First-principles data

CNH* → NH* + C* on Si-terminated TiSi2(111) in the C54 structure / optB88-vdW//rev-vdW-DF2 (remark: not checked against measurements; the surface itself rearranges) / ΔE_rxn (species adsorbed separately) -1.11 eV
CH3C(C)CC(CH)CH2(a) → CH2C(C)CC(CH)CH2(a) + H(a) on the Ru(10-15) facet / rev-vdW-DF2 (remark: not checked against measurements) / ΔE_rxn (species adsorbed separately) -0.38 eV